Calculated properties

We ran WC on an Al_Si center in TiNi2Si2 (titanium nickel silicide) (space group I4/mmm) (dopant: Al, 25%) and found that its electronic density of states near the Fermi level (within about 0.4 eV) is 0.743 states/eV per atom. When the (10-11) surface of Li6UO6 (lithium uranium oxide) (space group R-3m) (thickness t = 5.2 Å) is calculated with HSE06, the EA is 1.5 eV.